DFT results

Calculations on the gas-phase reaction Ta(NtBu)Et3 → Ta(NtBu)HEt2 + C2H4 with transition-state theory on PBE0-D3(BJ) (remark: not checked against measurements; the saddle lies below the separated products) yield a log10 k_uni (s⁻¹) in the high-pressure limit at 200 °C of -1.8, a log10 k_uni (s⁻¹) in the high-pressure limit at 300 °C of 0.8 and a log10 k_uni (s⁻¹) in the high-pressure limit at 400 °C of 2.6. With transition-state theory on HSE06-D3(BJ)//r2SCAN+rVV10, we obtain for the reaction [C2H3O2]* + Hf(OiPr)4 → OiPr* + [C2H3O2]Hf(OiPr)3 (Hf(OiPr)4 = tetraisopropoxohafnium) at a full inhibitor layer of acetic acid (bound by AcOH + NH2* → C2H3O2* + NH3; 4.3 per nm²) on amorphous Si₃N₄ surface with 4.3 NH₂ nm⁻² and 4.3 NH nm⁻² (1.16 nm² cell, gas at 10 Pa) (remark: not checked against measurements; crowded by its periodic images; its edge-sharing tetrahedra may be unusually reactive; one patch of a glass that a learned potential made; the slab has a lower form; with estimated vibrations) a log k (base 10, k in s⁻¹) for the surface reaction from the adsorbed state at 250 °C of -11.7. Calculations on an In atom (bonded to 6 O; to 5 O without the defect; 3.26 Å from the defect) at interstitial H (charge -1; as a hydroxyl; nearest metals Zn at 2.4 Å, Ga at 2.5 Å, In at 2.6 Å, In at 2.7 Å and Zn at 3.0 Å) in melt-quenched amorphous InGaZnO₄ (quench rate 3 K/ps) with r2SCAN (remark: not checked against measurements; a learned potential made the glass; it may ionize in a larger cell; metals trap two of the electrons, and in HSE06 such forms are almost never as stable as charge +1; includes a lasting rearrangement of the glass; without the cell's charged background, about 0.2 eV higher per unit of positive charge; with the core hole its sign may differ) yield an initial-state In 1s binding energy relative to the average for indium in the defect-free film of 0.08 eV and an In 1s binding energy shift in the initial-state approximation, relative to the same atom without the defect of 0.04 eV. Calculations on lead interstitial in hydrogenated SiCN glass, 39 at.% hydrogen (mean over cells' lowest sites) with HSE06 on r2SCAN geometries (remark: not checked against measurements; the glass is a bond-switching model) yield a (2+/0) level relative to the valence band maximum of 1.48 eV. Calculations on the gas-phase ion-pair formation e⁻ + MoCp2(NH2) → MoCp(NH2)⁺ + Cp⁻ + e⁻ with r2SCAN-D4//ωB97X-D3(BJ) (remark: not checked against measurements) yield a thermodynamic threshold (T = 0 K) of 7.57 eV. With r2SCAN, we obtain for the (31-43) twin boundary in A3 Os (remark: not checked against measurements) an ideal work of separation referenced to relaxed pristine surfaces of 5.50 J/m2 and an ideal work of cleavage of the bulk crystal on the GB planes of 8.14 J/m2. With HSE06 on r2SCAN geometries, we obtain for an O atom (bonded to 3 In and 1 Zn; 2.43 Å from the defect) at an O vacancy holding two H (charge +2; as one H on metal and a hydroxyl; the missing O was bonded to 4 In; nearest metals In at 2.0 Å, In at 2.1 Å, In at 2.4 Å, In at 2.6 Å and In at 3.5 Å) in In-Zn-O in the amorphous phase (In:Zn at. ratio 1:1) (remark: such values missed their lab check; a learned potential made the glass) a ¹⁷O quadrupole coupling constant (C_Q) of 1.61 MHz. Calculations on an O atom (bonded to 1 Ga and 2 Zn; 2.98 Å from the defect) at interstitial H (charge +1; as a hydroxyl; nearest metals Zn at 2.4 Å, In at 2.4 Å, Zn at 2.6 Å, Ga at 2.7 Å and Zn at 2.9 Å) in amorphous In-Ga-Zn oxide (In:Ga:Zn = 2:2:1) with r2SCAN (remark: not checked against measurements; a learned potential made the glass; without the cell's charged background, about 0.2 eV higher per unit of positive charge; with the core hole its sign may differ) yield an initial-state O 1s binding energy relative to the average for oxygen in the defect-free film of 0.25 eV and an O 1s binding energy shift in the initial-state approximation, relative to the same atom without the defect of 0.23 eV. Calculations on Hf-site Ti in HfZrO₄ (HZO) (Pc, monoclinic) (an ordered alloy, in its lowest form at each charge) with r2SCAN (remark: the supercell may bias an open shell's anisotropy; not checked against measurements) yield a lowest eigenvalue of the elastic dipole tensor in charge state -2, with the Fermi level at the VBM (positive for lattice expansion) of -0.8 eV, a median eigenvalue of Pij for q = -2 and EF = Ev (positive = lattice expansion) of 6.4 eV and a P1 in the -2 charge state for EF = Ev (elastic dipole principal values ordered P1 ≥ P2 ≥ P3, positive for dilatation of the crystal) of 8.0 eV. With rev-vdW-DF2, we obtain for two-layer ZrSe₂ with antiparallel alignment and atomic planes ordered AbC AcB from bottom to top (at +2% biaxial strain, sites lettered from the bottom, anions in capitals) (remark: not checked against measurements) a dipole potential step (upper vacuum relative to lower vacuum) of 70.1 mV, a rigid-layer shear mode frequency of 13.5 1/cm, a rigid-layer breathing mode frequency of 31.8 1/cm and a mean on-site electrostatic potential of the top layer with respect to that of the bottom layer of 59.2 mV. Calculations on the transfer of the cyclopentadienyl ring from adsorbed CpAl(N(CH₃)₂)2 to the Al/Ni-terminated NiAl(110) surface to leave adsorbed Al(N(CH₃)₂)2 with RPBE//rev-vdW-DF2 (remark: this method puts whole depositions too far uphill) yield a ΔE_rxn (species adsorbed separately) of 0.00 eV. Calculations on Si-site F in NiSi (nickel monosilicide) (Pnma, orthorhombic) with PBEsol + defect scattering theory (remark: not checked against measurements) yield an isotropic average of the dilute-limit defect resistivity per at.% of 28.0 μΩ cm per at.%. Calculations on the gas-phase dissociative electron attachment e⁻ + WCl5(NHMe) → WCl4(NHMe) + Cl⁻ with r2SCAN-D4//ωB97X-D3(BJ) (remark: not checked against measurements) yield a thermodynamic threshold (T = 0 K) of -1.25 eV. Calculations on the aqueous Si(OSiH₃)₂F-OSiH₃ + HF reaction (Si–O cleavage, SiO₂ cluster model) (3 further explicit waters, etchant at 1 mol/L, associative path) with LC-ωPBE-D3(BJ)/SMD//B3LYP-D4 (remark: this method missed its lab check) yield a Gibbs free energy of activation ΔG‡ at 25 °C for the greatest climb from the reactants or any previously reached minimum of 48.9 kJ mol⁻¹ and a log10(k_Eyring/s⁻¹) per bond at 25 °C with 1 mol/L etchant of 4.2. With optB88-vdW//rev-vdW-DF2, we obtain for H₂ on the (0001) surface of ruthenium precovered with 5.9 C₂H₅ species per nm² (1.02 nm² cell) (remark: the same calculation in rev-vdW-DF2 missed its lab check on clean surfaces; a stray imaginary mode, so a lower structure may lie near; an adsorbed state may be short-lived) an Ead (negative = bound) of -0.10 eV. With r2SCAN+rVV10, we obtain for the ligand transfer F* + SiCl4 → Cl* + SiFCl3, which hands Cl to a top Zr atom (originally bonded to 5 F and 3 O) on fluorinated (-111)-oriented slab of monoclinic ZrO₂ with 18.0 × 10¹⁴ fluorine atoms per cm² (1.33 nm² cell) (remark: this method missed its lab check on barriers; a higher saddle may lie on the way; includes a rearrangement after desorption; the starting site has a lower form; the surface is metastable, as it has a lower form) a maximum energy climb along the path through desorption, from any state to a later one of 0.91 eV. Calculations on Pb-doped polar orthorhombic HfO₂ (Pca2₁) with Pb on 9.38% of cation sites and charge-compensating vacancies on 4.69% of O sites (stress-free, one quasi-random Hf29Pb3O61 cell) with r2SCAN yield an average clamped static dielectric constant of 23.9, a static dielectric constant along the long a axis at fixed strain of 21.4, a static dielectric constant along b at fixed strain of 23.5 and a static dielectric constant along the polar c axis at fixed strain of 26.7. Calculations on an In atom (neighbours O at 2.05, 2.13, 2.16, 2.17 and 2.37 Å; H at 1.93 Å; nearest metal In at 3.03 Å; 1.93 Å from the defect) at interstitial H (charge -1; as H on metal; nearest metals In at 1.9 Å, In at 2.0 Å, In at 2.9 Å, In at 3.0 Å and In at 3.2 Å) in In₂O₃ in the amorphous state with LAK on r2SCAN geometries (remark: such values missed their lab check, which had only other elements; a learned potential made the glass; usually not the lowest form at this charge) yield a ¹¹⁵In quadrupolar coupling constant C_Q of 248 MHz and an electric field gradient asymmetry parameter of 0.73. Calculations on Y on the Hf sublattice at the 180° domain boundary on (010) in polar orthorhombic HfO₂ (Pca2_1, No. 29) (with the tetragonal pattern kept and the polar layers in register, charge -1, defect at (0, 0, 0) of the non-polar parent's cell, one defect per 53 Å² of wall, wall moving with oxygen staying in its cation tetrahedron) with r2SCAN+rVV10 (remark: not checked against measurements; a well on the path isn't counted; uncorrected for its images' field, which can attract the wall) yield an overall DW propagation barrier across the defect site (easier direction) of 0.436 eV and a highest overall energy barrier for domain-wall motion past the defect in the harder direction of 0.461 eV. Calculations on the H-transfer step from adsorbed CH₃NC(CH₃)NCH to the Ni(111) surface, CH₃NC(CH₃)NCH* → CH₃NC(CH₃)NC* + H* with harmonic transition-state theory on rev-vdW-DF2 (remark: this method missed its lab check on barriers) yield a log₁₀ of the forward rate constant kf (s⁻¹) at 200 °C of 9.2, a log₁₀ of the forward rate constant kf (s⁻¹) at 300 °C of 9.9, a log₁₀ of the forward rate constant kf (s⁻¹) at 400 °C of 10.4 and a log10(k_rev/s⁻¹) at 300 °C, per site at unit coverages of 5.8. Calculations on V_O with added N near the a-Al₂O₃/a-InGaZnO₄ interface (0.6 Å into the amorphous Al2O3 from interface 1) with TASK (remark: one site in one model; shallow levels aren't counted; includes a wider rearrangement of the stack) yield a stable charge state q at EF = EV (amorphous InGaZnO₄) of 3 e and a defect charge state with the Fermi level at the conduction band edge of amorphous InGaZnO₄ of -1 e. With r2SCAN+rVV10, we obtain for interstitial Mn in h-BN (P63/mmc) (remark: a lower state may be missing) an unpaired-electron count n_unp at a net charge of +2 of 5, an unpaired-electron count n_unp at a net charge of +1 of 4, an unpaired-electron count n_unp at a net charge of 0 of 3, an unpaired-electron count n_unp at a net charge of -1 of 2, a μ_Mn in the PAW sphere at defect charge state q = +2 of 4.42 Bohr magnetons and a μ_Mn in the PAW sphere at defect charge state q = +1 of 3.71 Bohr magnetons. With PBE0-D3(BJ)//ωB97X-D3(BJ), we obtain for the gas-phase dissociative electron attachment e⁻ + MgCl(OSiMe3) → Mg(OSiMe3)⁻ + Cl (remark: not checked against measurements) a thermodynamic threshold (T = 0 K) of 3.29 eV. With r2SCAN-D4//PBE0-D3(BJ), we obtain for the gas-phase reaction WO2HF → WO2 + HF (remark: not checked against measurements) a ΔH_298K for the reaction of 390.2 kJ mol⁻¹. With r2SCAN + transition-state theory, we obtain for oxygen vacancy in amorphous indium–gallium–zinc oxide (In:Ga:Zn atomic ratio 1:1:2) (162-atom sample no. 1) (remark: a learned potential made the glass; not checked against measurements; corrected for the glass's own relaxation) an Ea of defect diffusion in charge state +2, 100–400 °C of 1.22 eV and a log10 of the Arrhenius prefactor of the diffusivity in cm²/s for charge +2 between 100 and 400 °C of -2.7. Calculations on a C atom (bonded to 3 H and Si; one of 4 alike) of intact adsorbed SiMe4 on bare RuAl(110) surface (coverage 1.00 per nm²) with r2SCAN ΔSCF on r2SCAN+rVV10 geometries (remark: its lab check passed, but had no case like this; the hole is probably overscreened in this small cell; a charge-transfer final state, so the main line may lie higher) yield a BE(C 1s) relative to the Fermi edge with single-line experimental calibration of 284.91 eV. Calculations on the reaction AlHF2* → AlF2* + H* on W(110) with optB88-vdW//rev-vdW-DF2 (remark: the same calculation in rev-vdW-DF2 missed its lab check) yield a transition-state energy relative to the adsorbed reactant of 0.06 eV and an ETS − E(gas-phase reactant) of -2.38 eV. With scalar-relativistic PBE0, we obtain for a single gas-phase pair of neutral Mg and Rb atoms (lowest electronic state found, classical scattering by the repulsive part of the potential, by centre-of-mass energy) (remark: not checked against measurements) a transport cross section at 100 eV of 3.74 Å², a transport cross section at 300 eV of 2.00 Å², a transport cross section at 1000 eV of 0.972 Å² and a transport cross section at 3000 eV of 0.441 Å². Calculations on the etch step (*O)3Si(OH) + HF(g) + NH3(g) → (*O)3SiF + H2O(g) + NH3(g) (HF replacing OH, with NH3 as the proton's relay) on amorphous SiO₂ with a free OH density of 1.4 nm⁻² (at the Si that starts bonded to O at 1.62, O at 1.64, O at 1.64 and O at 1.66 Å, whose 1.62 Å bond breaks, 1.45 nm² cell) with HSE06-D3(BJ)//r2SCAN+rVV10 (remark: one patch of a glass that a learned potential made; one site of one small amorphous model; other bonds change too; the surface is metastable, as it has a lower form) yield a calculated Eg (thin slab with surface states, after the step, any gaseous product desorbed) of 6.95 eV, a vacuum-referenced energy of the slab's highest occupied state after reaction and desorption of any volatile product of -8.98 eV and an E_LUMO − E_vac of the slab (after the step, any gaseous product desorbed) of -2.03 eV. With r2SCAN+rVV10, we obtain for a Hf atom (bonded to 4 Cl, and to F and O of the surface) of intact adsorbed HfCl4 on amorphous Al2O3 with 7.2 F per nm² (coverage 0.90 per nm²) (remark: one small patch, and a learned potential made the glass; the surface is metastable, as it has a lower form; at best metastable, as a reacted form is lower) a shortest Hf–Cl bond of 2.32 Å, a largest bond length d(Hf–Cl) of 2.45 Å, an adsorbate–surface Hf–F bond length of 2.20 Å, an adsorbate–surface Hf–O bond length of 2.33 Å and a height relative to the topmost heavy atom of the surface before adsorption of 0.1 Å. With RPBE//rev-vdW-DF2, we obtain for N₂H₄* → 2 NH₂* on Cp-precovered Mo(110) (2.3 Cp/nm²) (1.75 nm² cell) (remark: the clean surface's cell may differ in width) a difference in gas-referenced transition-state energy between the covered and clean surfaces (covered − clean) of 0.71 eV. With ωB97X-D3(BJ), we obtain for gaseous CuCl(C2Me2) (name: (2-butyne)chlorocopper) a vibrational zero-point energy of 2.386 eV.